crystal  system  method  trapping energy [eV]  level above valence band [eV]  distortion energy [eV]
celestine (strontium sulphate)  self-localized hole  r²SCAN  1.08  2.74  1.66